First-principles data

compound  space group  system  theory  remark  result
KHf7NbC2N8  Pm, monoclinic  -  DFT-r2SCAN  -  density 9.56 g/cm³; energy above competing phases 53 meV/atom; cohesive energy 7.13 eV/atom; states at Fermi level 0.11 per eV per atom
(0001)-oriented Mg2CoGa surface  P63/mmc, hexagonal  -  r²SCAN+rVV10  -  surface energy 0.91 J/m2
(0001)-oriented KHf4Nb8C8Se8 surface  P3m1, trigonal  -  DFT-r2SCAN  -  surface energy 0.18 J/m2
Hf4Pb2C3  P-6m2, hexagonal  non-spin-polarized  DFT-r2SCAN  -  formation energy -0.81 eV/atom
NiAuBi3  P21/m  -  r²SCAN+rVV10  -  shear modulus 18 GPa; Young's modulus 50 GPa
CsBaSrLaMg8Al8N16  I-4, tetragonal  -  DFT-HSE06  -  calculated band gap 3.41 eV
(11-20)-oriented K4Li3Tl2Ga3F18 surface  P-3m1, trigonal  -  DFT-r2SCAN  -  surface energy 0.38 J/m2
Na2GaTeO4F3  Imma, orthorhombic  -  DFT-r2SCAN  -  volume 12.0 Å³/atom
BaPdCu  Imma  -  r²SCAN+rVV10  -  net magnetic moment 0.00 μB/atom
Sr5Nb14O28  P-6, hexagonal  -  DFT-r2SCAN  -  net magnetic moment 0.00 μB/atom
(001)-oriented Ag8InAl6MoF32 surface  P-1, triclinic  -  DFT-r2SCAN  -  ionization energy 4.33 eV
K2Sc12Ge3PS11  C2, monoclinic  element: P, hole: whole  r²SCAN, with a whole hole  -  first inflection of the P K edge with a whole hole 2142.3 eV; first peak of the P K edge with a whole hole 2144.5 eV; cross-section at the first peak of the P K edge with a whole hole 0.151 Mb; tallest peak of the P K edge with a whole hole 2149.9 eV
ScSCl  Pmmn, orthorhombic  Zn substituting for Sc  the study of a defect (r²SCAN+rVV10, against HSE06's band edges)  -  defect's formation energy in mid-gap, under the growth that favours it 1.14 eV
Sc2Ni2In  P4/mbm, tetragonal  -  DFT-r2SCAN  -  elongation of the equilibrium shape 1; flatness of the equilibrium shape 1.12; share of the equilibrium shape on its main form of face 36 %; mean surface energy of the equilibrium shape 1.46 J/m²; formation energy of a 5 nm particle -0.339 eV per atom; sphericity of the equilibrium shape 0.96
monoclinic GaTe  C2/m, monoclinic  -  r²SCAN+rVV10  -  shear modulus 15 GPa; Young's modulus 37 GPa
NaNbB2O6  Cmc21, orthorhombic  -  DFT-r2SCAN  -  volume 16.7 Å³/atom
Sb4Te  P-3m1, trigonal  -  r²SCAN+D4  -  volume 31.5 Å³/atom
NiRh3Si4  R3  -  DFT-r2SCAN  -  bulk modulus 233 GPa
ScSb5O14  P-1  (111) surface, on: cation  DFT-r2SCAN  with the H2O and NH3 split  adsorption energy of H2O on a metal or metalloid ion less that of NH3 -0.40 eV
La2AuSb4  P-4m2, tetragonal  -  DFT-PBEsol  -  formation energy -0.84 eV/atom
(100)-oriented Zr2MnGe2 surface  P4/mbm, tetragonal  -  DFT-r2SCAN  -  surface energy 1.55 J/m2
In3SbS2  Pmn21  -  r²SCAN+rVV10  -  energy of the cheapest swap of two unlike atoms 0.92 eV
Mg38HgS39  P4, tetragonal  -  DFT-r2SCAN  -  bulk modulus 74 GPa
SrAlGeN3  Cc, monoclinic  -  DFT-HSE06  -  calculated least direct gap 4.28 eV; calculated band gap with spin-orbit coupling 4.27 eV; density 4.84 g/cm³; energy above competing phases -5 meV/atom